First-principles data

tetragonal In3Sn in I4/mmm, No. 139
functional: r²SCAN
ρλ figure of merit for c-axis transport: 7.244 10⁻¹⁶ Ω m²